Relaxed structures from a DFT study of the etch step CCl4(g) → CCl3 (near the surface, with no covalent bond to it) + Cl (on 1 Si), with the surface's N-Si and N-Si parted (CCl4 breaking its C-Cl bond) on bare β-Si3N4(10-10)

They can include metastable forms, forms that only their symmetry keeps from distorting, and reference structures, such as a clean host or a free molecule. Many lattices were held, and may come from another functional. Learned potentials proposed many of the starting structures, and made any amorphous part.

A slab (1 C, 4 Cl, 12 H, 48 N and 36 Si atoms), relaxed in r2SCAN+rVV10 with the first 48 atoms held:
101
Lattice="11.5584 0 0 -1.5723 11.451 0 0 0 25" pbc="T T F"
H 10.957 0.417 6
H 8.768 2.325 6
H 6.58 4.234 6
H 4.391 6.142 6
H 2.203 8.051 6
H 0.014 9.96 6
H 4.838 0.961 7.159
H 2.649 2.869 7.159
H 0.461 4.778 7.159
H 9.831 6.686 7.159
H 7.642 8.595 7.159
H 5.454 10.504 7.159
Si 10.872 0.317 7.477
Si 8.683 2.225 7.477
Si 6.495 4.134 7.477
Si 4.306 6.042 7.477
Si 2.118 7.951 7.477
Si -0.071 9.859 7.477
N 5.232 0.477 7.955
N 9.247 0.663 7.975
N 3.044 2.386 7.955
N 7.058 2.571 7.975
N 0.855 4.294 7.955
N 4.87 4.48 7.975
N 10.225 6.203 7.955
N 2.681 6.388 7.975
N 8.037 8.111 7.955
N 0.493 8.297 7.975
N 5.848 10.02 7.955
N 9.863 10.205 7.975
N 0.355 1.511 8.179
N 9.725 3.42 8.179
N 7.536 5.328 8.179
N 5.348 7.237 8.179
N 3.159 9.145 8.179
N 0.971 11.054 8.179
Si 1.998 1.187 8.629
Si -0.191 3.095 8.629
Si 9.18 5.003 8.629
Si 6.991 6.912 8.629
Si 4.803 8.82 8.629
Si 2.614 10.729 8.629
Si 6.138 1.516 8.997
Si 3.95 3.425 8.997
Si 1.761 5.333 8.997
Si -0.427 7.242 8.997
Si 8.943 9.15 8.997
Si 6.754 11.059 8.997
N 7.29 0.622 9.9
N 5.072 2.524 9.911
N 2.896 4.422 9.909
N 0.68 6.323 9.909
N 10.069 8.231 9.907
N 7.868 10.148 9.914
N 2.789 10.909 10.338
N -0.042 3.228 10.361
N 7.131 7.056 10.363
N 2.003 1.159 10.453
N 9.148 4.944 10.472
N 4.789 8.787 10.455
Si 3.433 0.498 11.395
Si 1.201 2.498 11.379
Si 10.647 4.364 11.392
Si 8.371 6.348 11.394
Si 6.236 8.188 11.383
Si 3.94 10.128 11.383
Si 7.377 0.745 11.635
Si 5.204 2.631 11.649
Si 2.991 4.567 11.653
Si 0.825 6.499 11.661
Si 10.233 8.373 11.66
Si 8.018 10.257 11.658
Si 8.072 3.718 11.825
N 6.961 2.458 11.891
N 2.577 6.268 11.9
Si 3.654 7.542 11.889
N 9.758 10.074 11.909
Si -0.672 11.303 11.906
N 9.084 0.468 12.034
N 4.707 4.289 12.028
N 0.363 8.138 12.018
N 0.212 1.34 12.346
Si 10.155 1.675 12.283
N 9.611 3.234 12.347
Si 5.767 5.503 12.285
N 0.868 10.846 12.347
N 4.836 11.097 12.338
N 4.244 1.529 12.381
N 2.058 3.446 12.377
N 7.386 5.176 12.351
N -0.098 5.352 12.377
N 5.219 7.058 12.351
N 9.253 7.276 12.375
N 2.991 9 12.351
N 7.048 9.17 12.386
Si 1.354 9.263 12.806
Cl 1.199 9.079 14.843
Cl 5.239 0.578 15.05
Cl 5.745 10.043 15.015
C 4.425 10.73 15.747
Cl 3.765 10.011 17.115

A slab (1 C, 4 Cl, 12 H, 48 N and 36 Si atoms), relaxed in r2SCAN+rVV10 with the first 48 atoms held:
101
Lattice="11.5584 0 0 -1.5723 11.451 0 0 0 25" pbc="T T F"
H 10.957 0.417 6
H 8.768 2.325 6
H 6.58 4.234 6
H 4.391 6.142 6
H 2.203 8.051 6
H 0.014 9.96 6
H 4.838 0.961 7.159
H 2.649 2.869 7.159
H 0.461 4.778 7.159
H 9.831 6.686 7.159
H 7.642 8.595 7.159
H 5.454 10.504 7.159
Si 10.872 0.317 7.477
Si 8.683 2.225 7.477
Si 6.495 4.134 7.477
Si 4.306 6.042 7.477
Si 2.118 7.951 7.477
Si -0.071 9.859 7.477
N 5.232 0.477 7.955
N 9.247 0.663 7.975
N 3.044 2.386 7.955
N 7.058 2.571 7.975
N 0.855 4.294 7.955
N 4.87 4.48 7.975
N 10.225 6.203 7.955
N 2.681 6.388 7.975
N 8.037 8.111 7.955
N 0.493 8.297 7.975
N 5.848 10.02 7.955
N 9.863 10.205 7.975
N 0.355 1.511 8.179
N 9.725 3.42 8.179
N 7.536 5.328 8.179
N 5.348 7.237 8.179
N 3.159 9.145 8.179
N 0.971 11.054 8.179
Si 1.998 1.187 8.629
Si -0.191 3.095 8.629
Si 9.18 5.003 8.629
Si 6.991 6.912 8.629
Si 4.803 8.82 8.629
Si 2.614 10.729 8.629
Si 6.138 1.516 8.997
Si 3.95 3.425 8.997
Si 1.761 5.333 8.997
Si -0.427 7.242 8.997
Si 8.943 9.15 8.997
Si 6.754 11.059 8.997
N 7.284 0.618 9.913
N 5.078 2.53 9.917
N 2.893 4.43 9.933
N 0.68 6.318 9.928
N 10.062 8.227 9.926
N 7.883 10.154 9.934
N 2.745 10.853 10.345
N 2.087 1.234 10.388
N -0.059 3.188 10.364
N 7.089 7.028 10.365
N 4.868 8.896 10.384
N 9.124 4.918 10.465
Si 1.191 2.414 11.337
Si 6.152 8.167 11.335
Si 3.923 10.058 11.346
Si 3.37 0.461 11.351
Si 10.605 4.306 11.383
Si 8.318 6.3 11.384
Si 7.328 0.709 11.654
Si 5.176 2.583 11.657
Si 2.941 4.479 11.689
Si 0.757 6.44 11.693
Si 10.18 8.304 11.69
Si 7.937 10.199 11.69
Si 8.027 3.666 11.833
N 6.921 2.412 11.923
N 9.658 9.968 12.05
N 9.024 0.41 12.079
N 4.656 4.224 12.074
N 2.478 6.149 12.055
N 0.308 8.081 12.061
Si 3.53 7.397 12.193
Si -0.793 11.171 12.172
N 0.165 1.269 12.314
Si 10.102 1.618 12.275
N 9.57 3.177 12.325
N 7.336 5.128 12.33
Si 5.719 5.445 12.272
N 5.152 7.002 12.318
N 2.951 8.932 12.335
N 0.805 10.803 12.34
N 4.25 1.428 12.368
N 2.039 3.318 12.394
N -0.165 5.288 12.389
N 9.184 7.217 12.386
N 6.932 9.128 12.394
N 4.747 11.075 12.356
Si 1.312 9.218 12.819
Cl 1.192 9.048 14.843
Cl 5.322 9.453 15.262
Cl 5.12 0.297 15.465
C 4.362 10.468 16.244
Cl 3.59 9.754 17.596

A slab (1 C, 4 Cl, 12 H, 48 N and 36 Si atoms), relaxed in r2SCAN+rVV10 with the first 48 atoms held:
101
Lattice="11.5584 0 0 -1.5723 11.451 0 0 0 25" pbc="T T F"
H 10.957 0.417 6
H 8.768 2.325 6
H 6.58 4.234 6
H 4.391 6.142 6
H 2.203 8.051 6
H 0.014 9.96 6
H 4.838 0.961 7.159
H 2.649 2.869 7.159
H 0.461 4.778 7.159
H 9.831 6.686 7.159
H 7.642 8.595 7.159
H 5.454 10.504 7.159
Si 10.872 0.317 7.477
Si 8.683 2.225 7.477
Si 6.495 4.134 7.477
Si 4.306 6.042 7.477
Si 2.118 7.951 7.477
Si -0.071 9.859 7.477
N 5.232 0.477 7.955
N 9.247 0.663 7.975
N 3.044 2.386 7.955
N 7.058 2.571 7.975
N 0.855 4.294 7.955
N 4.87 4.48 7.975
N 10.225 6.203 7.955
N 2.681 6.388 7.975
N 8.037 8.111 7.955
N 0.493 8.297 7.975
N 5.848 10.02 7.955
N 9.863 10.205 7.975
N 0.355 1.511 8.179
N 9.725 3.42 8.179
N 7.536 5.328 8.179
N 5.348 7.237 8.179
N 3.159 9.145 8.179
N 0.971 11.054 8.179
Si 1.998 1.187 8.629
Si -0.191 3.095 8.629
Si 9.18 5.003 8.629
Si 6.991 6.912 8.629
Si 4.803 8.82 8.629
Si 2.614 10.729 8.629
Si 6.138 1.516 8.997
Si 3.95 3.425 8.997
Si 1.761 5.333 8.997
Si -0.427 7.242 8.997
Si 8.943 9.15 8.997
Si 6.754 11.059 8.997
N 7.264 0.599 9.928
N 5.081 2.525 9.932
N 2.902 4.428 9.916
N 0.698 6.344 9.917
N 10.072 8.242 9.931
N 7.859 10.133 9.928
N -0.052 3.227 10.342
N 2.746 10.885 10.346
N 2.045 1.238 10.397
N 9.273 5.056 10.386
N 7.125 7.008 10.363
N 4.749 8.735 10.463
Si 3.349 0.505 11.337
Si 10.556 4.283 11.345
Si 8.378 6.239 11.335
Si 1.117 2.43 11.352
Si 6.231 8.129 11.382
Si 3.922 10.117 11.376
Si 7.37 0.663 11.691
Si 5.128 2.569 11.682
Si 2.946 4.534 11.657
Si 0.802 6.419 11.656
Si 10.143 8.298 11.686
Si 7.948 10.252 11.693
Si 3.649 7.502 11.803
N 2.548 6.238 11.918
N 9.673 9.974 12.031
N 9.058 0.439 12.074
N 6.848 2.331 12.054
N 4.645 4.231 12.075
N 0.281 8.04 12.094
Si -0.816 11.222 12.101
Si 7.959 3.535 12.154
N 0.147 1.294 12.319
N 9.558 3.167 12.322
N 7.346 5.087 12.303
Si 5.724 5.442 12.25
N 5.19 6.999 12.316
N 2.949 8.95 12.299
N 0.788 10.8 12.312
N 4.103 1.513 12.383
N 1.931 3.455 12.372
N -0.114 5.243 12.369
N 9.233 7.137 12.392
N 7.028 9.099 12.394
N 4.797 11.027 12.384
Si 1.325 9.226 12.566
Si 10.073 1.582 12.8
Cl 9.971 1.469 14.84
Cl 4.264 0.091 14.932
Cl 1.292 8.98 14.892
Cl 4.182 9.094 15.426
C 2.733 9.955 15.457
